DFT results

formula, space group, theory, product of resistivity and electron mean free path along the least favourable axis [×10⁻¹⁶ Ω m²]
intermetallic Hf3Fe4Al, P4/mmm, r2SCAN, 99.1